DFT results

- GaB5P6 [P31m]: HISS calculated electronic band gap 2.06 eV
- ordered Ga0.25Al0.75As0.25Sb0.75 [R3m]: DFT (r2SCAN) heat of formation -0.32 eV atom⁻¹
- YNi2GeP [I4mm], cell parameters taken from YRu2GeP: DFT (PBEsol) density of states N(E) averaged over approximately EF ± 0.2 eV 0.465 states/eV per atom, intraband plasma frequency ωp (isotropic average) 4.720 eV, basal-plane Drude plasma energy ħω_p 4.155 eV, Drude plasma frequency for light polarized along c 5.683 eV, (ρλ)_avg over directions 12.73 10⁻¹⁶ Ω m², ρλ perpendicular to the c-axis 15.14 10⁻¹⁶ Ω m²
- VTiGe4 [C2/m]: hybrid DFT (HSE06) (remark: without LO-TO splitting) ω_max(Γ) 265 cm-1
- LiGeN [P6_3mc]: DD-r2SCANH calculated electronic band gap 2.56 eV
- AlSbO4 [P3_121]: DFT (r2SCAN) εs 5.5; vs expt.: AlSbO4 (P42/mnm): static permittivity = 6.3 (ceramic, at 4 GHz)
- Zr4AuCu [I422]: DFT (PBEsol) (remark: without LO-TO splitting) ω_max(Γ) 247 cm-1
- Na2ZnGeSeS3 [Cm], on the lattice of Na2ZnSnSeS3: DFT (PBEsol) (remark: doubtful) εs 8.4